Formula & Space group & Method & Remark & Result \\
\hline
Y$_{3}$Rh$_{9}$Sn$_{3}$Si$_{2}$ & P$\bar{6}$2m, #189 & r²SCAN + SOC & The undoped crystal's own electrons and holes change the coefficient by 10 μV/K or more up to 10²¹ per cm³ at 300 K, up to 10²¹ at 600 K and up to 10²¹ at 900 K, and the second set's often at heavier doping and lower temperature too. Those values, of which some even have their sign reversed, hang on the overlap, and on giving electrons and holes the same relaxation time. HSE06 gives these bands no gap & undoped Seebeck coefficient with scattering by density of states (300 K) 18 μV/K \\
Ba$_{3}$Ge$_{2}$N$_{2}$ & P2$_{1}$/m, #11 & r²SCAN + SOC & The undoped crystal's own electrons and holes change the coefficient by 10 μV/K or more up to 10²¹ per cm³ at 300 K, up to 10²¹ at 600 K and up to 10²¹ at 900 K, and the second set's often at heavier doping and lower temperature too. Those values, of which some even have their sign reversed, hang on the overlap, and on giving electrons and holes the same relaxation time. r2SCAN can close a real gap. HSE06 gives these bands no gap & undoped Seebeck coefficient with scattering by density of states (300 K) -11 μV/K \\
half-Heusler VRuSb & F-43m & HSE06 + SOC & - & undoped Seebeck coefficient with scattering by density of states (600 K) 190 μV/K; undoped Seebeck coefficient with scattering by density of states (900 K) 168 μV/K \\
Ba$_{2}$SrCa$_{3}$Te$_{6}$ & C2/m, #12 & HSE06 + SOC & - & undoped Seebeck coefficient with scattering by density of states (900 K) -116 μV/K \\
SrAgSeF & P4/nmm, #129 & HSE06 + SOC & - & undoped Seebeck coefficient with scattering by density of states (900 K) -1079 μV/K \\
Bi$_{4}$GeTe$_{7}$ & P$\bar{3}$m1, #164 & r²SCAN + SOC & The undoped crystal's own electrons and holes change the coefficient by 10 μV/K or more up to 10¹⁹ per cm³ at 300 K, up to 10²⁰ at 600 K and up to 10²⁰ at 900 K, and the second set's often at heavier doping and lower temperature too. Those values hang on the gap, and on giving electrons and holes the same relaxation time. r2SCAN can close a real gap. HSE06 gives these bands a gap of 0.01 eV & undoped Seebeck coefficient with scattering by density of states (300 K) -15 μV/K \\
SbTe & P$\bar{3}$m1, #164 & r²SCAN + SOC & The undoped crystal's own electrons and holes change the coefficient by 10 μV/K or more up to 10¹⁹ per cm³ at 300 K, up to 10²⁰ at 600 K and up to 10²⁰ at 900 K, and the second set's often at heavier doping and lower temperature too. Those values hang on the overlap, and on giving electrons and holes the same relaxation time. r2SCAN can close a real gap. HSE06 gives these bands no gap & undoped Seebeck coefficient with scattering by density of states (300 K) 0 μV/K; undoped Seebeck coefficient with scattering by density of states (600 K) -8 μV/K; undoped Seebeck coefficient with scattering by density of states (900 K) 0 μV/K \\
Ba$_{2}$SrGa$_{2}$As$_{4}$ & C2/m, #12 & r²SCAN + SOC & The undoped crystal's own electrons and holes change the coefficient by 10 μV/K or more up to 10¹⁸ per cm³ at 300 K, up to 10¹⁹ at 600 K and up to 10²⁰ at 900 K, and the second set's often at heavier doping and lower temperature too. Those values hang on the gap, and on giving electrons and holes the same relaxation time. r2SCAN usually makes a gap too narrow. HSE06 gives these bands a gap of 0.44 eV & undoped Seebeck coefficient with scattering by density of states (300 K) -218 μV/K; undoped Seebeck coefficient with scattering by density of states (600 K) -137 μV/K; undoped Seebeck coefficient with scattering by density of states (900 K) -132 μV/K \\
Ba2Sc2O5 & P4/mmm & r²SCAN + SOC & - & undoped Seebeck coefficient with scattering by density of states (900 K) -998 μV/K \\
MoNiP$_{2}$ & P6$_{3}$/mmc, #194 & r²SCAN + SOC & The undoped crystal's own electrons and holes change the coefficient by 10 μV/K or more up to 10²¹ per cm³ at 300 K, up to 10²¹ at 600 K and up to 10²¹ at 900 K, and the second set's often at heavier doping and lower temperature too. Those values, of which some even have their sign reversed, hang on the overlap, and on giving electrons and holes the same relaxation time. r2SCAN can close a real gap. HSE06 gives these bands no gap & undoped Seebeck coefficient with scattering by density of states (300 K) 6 μV/K \\
SrAgBi & P6$_{3}$/mmc, #194 & r²SCAN + SOC & The undoped crystal's own electrons and holes change the coefficient by 10 μV/K or more up to 10¹⁹ per cm³ at 300 K, up to 10²⁰ at 600 K and up to 10²⁰ at 900 K, and the second set's often at heavier doping and lower temperature too. Those values, of which some even have their sign reversed, hang on the overlap, and on giving electrons and holes the same relaxation time. r2SCAN can close a real gap & undoped Seebeck coefficient with scattering by density of states (300 K) 40 μV/K \\
HgVO3 & P-1 & r²SCAN + SOC & - & undoped Seebeck coefficient with scattering by density of states (900 K) 802 μV/K \\
α-lanthanum sulfide & - & r²SCAN + SOC & The undoped crystal's own electrons and holes change the coefficient by 10 μV/K or more up to 10¹⁸ per cm³ at 900 K, and the second set's often at heavier doping and lower temperature too. Those values hang on the gap, and on giving electrons and holes the same relaxation time. r2SCAN usually makes a gap too narrow. HSE06 gives these bands a gap of 1.68 eV & undoped Seebeck coefficient with scattering by density of states (600 K) -1053 μV/K \\
BaSrCu$_{2}$S$_{2}$F$_{2}$ & P4mm, #99 & r²SCAN + SOC & - & undoped Seebeck coefficient with scattering by density of states (900 K) -1079 μV/K \\
MoSeS (molybdenum sulfide selenide) & P$\bar{3}$m1, #164 & HSE06 + SOC & - & undoped Seebeck coefficient with scattering by density of states (600 K) 788 μV/K \\
CaMg$_{5}$Bi$_{4}$ & P$\bar{3}$m1, #164 & r²SCAN + SOC & The undoped crystal's own electrons and holes change the coefficient by 10 μV/K or more up to 10¹⁹ per cm³ at 300 K, up to 10²⁰ at 600 K and up to 10²⁰ at 900 K, and the second set's often at heavier doping and lower temperature too. Those values, of which some even have their sign reversed, hang on the gap, and on giving electrons and holes the same relaxation time. r2SCAN usually makes a gap too narrow. HSE06 gives these bands no gap & undoped Seebeck coefficient with scattering by density of states (600 K) 19 μV/K; undoped Seebeck coefficient with scattering by density of states (900 K) -2 μV/K \\